Calculated properties

When cleavage through a sheet of Ag on Cu sites in the (100) plane of Cu (Fm-3m) (3.92 Ag per nm² or 1 per 4 primitive cells of the plane, neutral cell, cut between atomic planes 1.79 Å apart) is calculated with r2SCAN meta-GGA, the unrelaxed E$_{sep}$ (opening δ = 0.25 Å) is 0.232 J/m^2, the unrelaxed E$_{sep}$ (opening δ = 0.45 Å) is 0.614 J/m^2, the unrelaxed E$_{sep}$ (opening δ = 0.56 Å) is 0.848 J/m^2, the unrelaxed E$_{sep}$ (opening δ = 0.65 Å) is 1.039 J/m^2, the unrelaxed E$_{sep}$ (opening δ = 0.9 Å) is 1.539 J/m^2 and the unrelaxed E$_{sep}$ (opening δ = 1.4 Å) is 2.285 J/m^2.